Formula & Space group & System & Method & Remark & Result \\
\hline
Na3As-type sodium antimonide & - & magnesium at the sodium position (11-fold site), 1-in-18 replacement & PET-OMat-S+D3(BJ) (machine-learned potential) & - & substitutional energy 0.7 eV \\
WMoSe2Te2 & Pm, No. 6 & 2D form, thickness of 2 layers & rev-vdW-DF2 & doubtful & ionization potential (IP) 5.1 eV \\
Si7C & Cm, No. 8 & neutral carbon antisite on the silicon site (site 6 of 7), supercell of 32 atoms & GGA-PBE & - & N(E) within ~0.4 eV of E_F 0.174 states/eV per atom \\
MgTiN2 & Pnma, No. 62 & - & r²SCAN & - & unit-cell edge length a 6.074 Å; b lattice parameter 4.256 Å; c 7.081 Å \\
PtNiAl2 (1 0 0) surface & P21, No. 4 & 4.7 Å thick film & MACE-MPA-0 (machine-learned potential) & - & γ_surf 1.4 J/m² \\
IrAl & P3m1, No. 156 & cadmium at the aluminum position (site 2 of 4), -3% biaxial strain in the (0001) plane, 1/16 doping & GGA-PBEsol & - & N(E) within ~0.4 eV of E_F 0.555 states/eV per atom \\
Ga2NAs & Pmc21, No. 26 & - & GGA-PBEsol & - & formation energy per atom -0.2 eV/atom \\
HfZr2N3 (10-10) surface & P-3m1, No. 164 & 8.3 Å thick film & r2SCAN+rVV10 & doubtful: it includes the strain energy of another functional's geometry & γ_surf 2.9 J/m² \\
LuYB8 & Pmc21 & - & MACE-MPA-0 (machine-learned potential) & - & average volume per atom 10 Å³/atom \\
SnSiO4 & Pmn21 & (100) surface, 7.4 Å film & GGA-PBEsol & - & γ_surf 1.6 J/m² \\
RuAl2 (1 0 0) surface & I4/mmm, No. 139 & 15.6 Å thick film & r2SCAN+rVV10 & - & workfunction 4.5 eV \\
Mg2Ag & I4/mmm, No. 139 & cadmium at the magnesium position, 1-in-18 replacement & PET-MAD-S 1.6 (machine-learned potential) & - & substitutional energy 0.0 eV \\